Simulation summary

At the r2SCAN+rVV10 level, V_{Te}^{0} in Bi3 Sb1 Te2 (space group C2/c) (Te-rich) shows a defect formation energy of -0.36 eV.
According to r2SCAN+rVV10, Ta4MoS10 (space group Cmcm) has a crystal density of 6.59 g/cm³, a ΔE vs. competing phases of -3 meV per atom, a cohesive energy per atom of 5.84 eV/atom and a DOS at EF of 0.23 per eV per atom.
At the r²SCAN level, Al3 Ca3 N5 (space group P-1) shows a crystal density of 3.10 g/cm³, a ΔE vs. competing phases of -6 meV per atom and a cohesive energy per atom of 5.12 eV/atom.
According to r2SCAN+rVV10, Cl6 Cs2 Li1 Sb1 (space group Fm-3m) has a net magnetization of 0.00 μB per atom.